DFT results

K₂Cd₃Te₄ (C222, No. 21); HSEsol; theoretical smallest direct gap: 1.89 eV; mass per unit volume: 5.00 g/cm^3; formation energy with respect to competing phases: 41 meV atom⁻¹ [observed: K2Cd3Te4 (orthorhombic): density = 4.93 g/cm³ (193 K, X-ray density)]
HfNbI6 (P-62m), no spin; r2SCAN+D4; theoretical smallest direct gap: 0.23 eV
stibnite Sb₂S₃; HSE; theoretical smallest direct gap: 1.96 eV [observed: smallest direct gap = 1.72 eV (single crystal, optical absorption)]
BaLa₂Se₄ (I4̄2d, No. 122); HSE; theoretical smallest direct gap: 2.61 eV
LaYAl₂O₆ (C2/c, No. 15), spin-restricted; GGA-PBE; theoretical smallest direct gap: 4.85 eV
SD-Li₂PO₂N; HSE; theoretical smallest direct gap: 7.60 eV
AgLu₂CuTe₄ (R3m, No. 160); HSE; theoretical smallest direct gap: 2.04 eV; mass per unit volume: 7.14 g/cm^3; formation energy with respect to competing phases: 3 meV atom⁻¹
BaPa₂O₆ (P6₃/mmc, No. 194); r2SCANh; theoretical smallest direct gap: 4.66 eV; mass per unit volume: 8.69 g/cm^3; formation energy with respect to competing phases: 19 meV atom⁻¹
β-KSiH₃ (Pnma, No. 62); GGA-PBE; theoretical smallest direct gap: 2.22 eV
Tl2PtSe2 (Cmmm); HSE; theoretical smallest direct gap: 0.95 eV
MgMnSe2 (Pna21); HSE; theoretical smallest direct gap: 3.53 eV
K3MnH5 (I4/mcm); HSE; theoretical smallest direct gap: 4.13 eV
B1 AgBr; HSE; theoretical smallest direct gap: 3.86 eV [observed: AgBr (phase not stated): smallest direct gap = 4.44 eV (4.2 K, exciton peak plus binding energy, optical absorption)]
ordered Cs₀.₇₅Na₀.₂₅Sn (C2/c, No. 15); GGA-PBE; theoretical smallest direct gap: 0.82 eV
Ba2LaFeS5 (Fmmm); r²SCAN; theoretical smallest direct gap: 1.18 eV
CaPbLu₂O₅ (Cmcm, No. 63); GGA-PBEsol; theoretical smallest direct gap: 2.77 eV